DFT results

N on O's site in amorphous InGaZnO4 of low density (4.75 g/cm³), at an O site originally bonded to Ga at 1.81 Å, In at 2.05 Å, In at 2.21 Å, Fermi level at the conduction band minimum, against ½N2 and ½O2
functional: HISS
remark: a learned potential made the glass; not checked against measurements, and a related check on crystals missed; one site in one model; may include the glass's own relaxation
E_f (q = +1): 6.70 eV
E_f (q = -1): 3.59 eV

TaCp(CO)2 adsorbed on Si-terminated TaSi2(10-12)
functional: optB88-vdW//rev-vdW-DF2
remark: the same calculation in rev-vdW-DF2 missed its lab check; the surface itself rearranges
formation energy taking Ta(s), CH4(g), H2O(g) and H2(g) as the reference states: 6.62 eV